Simulation summary

Mg20Ag3Lu6Li3S32 [No. 155]
functional: HSE
calculated band gap Eg: 3.2 eV